In3Ga2AlN6 (Cm) was studied in GFN1-xTB (tight binding) (remark: without LO-TO splitting), where its highest optical phonon frequency at Γ equals 480 cm⁻¹.